Computed values

| Compound | System | Theory | Remark | Result |
|---|---|---|---|---|
| amorphous SiO2 with 4.1 F per nm² | C atom (bonded to 3 H and N; C-N 1.45 Å; one of 3 alike) of intact adsorbed Hf(NEtMe)4, coverage 0.69 per nm² | r2SCAN ΔSCF on r2SCAN+rVV10 geometries | not checked against measurements; one small patch, and a learned potential made the glass; the surface is metastable, as it has a lower form | core-level C 1s binding-energy shift (relative to C bonded to 3 H and N in gaseous Hf(NEtMe)4, a mean over 4 such atoms) 0.52 eV; initial-state part of the C 1s shift (relative to C bonded to 3 H and N in gaseous Hf(NEtMe)4, a mean over 4 such atoms) 1.04 eV; final-state (screening) part of the C 1s shift (relative to C bonded to 3 H and N in gaseous Hf(NEtMe)4, a mean over 4 such atoms) -0.52 eV |
| hydroxylated m-HfO2(-111) slab with 2.3 singly coordinated and 2.3 bridge-bonded OH groups per nm² of surface | C atom (in C9H21O3Ti; bonded to H, O and 2 C; one of 3 alike) of the adsorbed product of the step O-H* + Ti(OiPr)4 → O-Ti(OiPr)3* + iPrOH, adsorbed at a surface density of 0.76 × 10¹⁴ per cm² | r2SCAN ΔSCF on r2SCAN+rVV10 geometries | not checked against measurements; the product may have lower forms | core-level C 1s binding-energy shift (relative to C bonded to H, O and 2 C in gaseous Ti(OiPr)4) -0.27 eV; initial-state part of the C 1s shift (relative to C bonded to H, O and 2 C in gaseous Ti(OiPr)4) 0.76 eV |
| pristine α-Al2O3(1-102) | C atom (bonded to 3 H and C; one of 2 alike) of intact adsorbed acetylacetone (enol), adsorbed at a surface density of 0.82 × 10¹⁴ per cm² | r2SCAN ΔSCF on r2SCAN+rVV10 geometries | not checked against measurements; at best metastable, as a reacted form is lower | core-level C 1s binding-energy shift (relative to C bonded to 3 H and C in gaseous Hacac, a mean over 2 such atoms) 0.32 eV; initial-state part of the C 1s shift (relative to C bonded to 3 H and C in gaseous Hacac, a mean over 2 such atoms) 1.21 eV; final-state (screening) part of the C 1s shift (relative to C bonded to 3 H and C in gaseous Hacac, a mean over 2 such atoms) -0.89 eV |